Computed values

CaAgAl6 in #123 by r²SCAN → imaginary dielectric function ε_2 (interband only) at 0.5 eV 27, imaginary dielectric function ε_2 (interband only) at 0.75 eV 37, imaginary dielectric function ε_2 (interband only) at 1 eV 33, imaginary dielectric function ε_2 (interband only) at 1.25 eV 27, imaginary dielectric function ε_2 (interband only) at 1.5 eV 26, imaginary dielectric function ε_2 (interband only) at 2 eV 37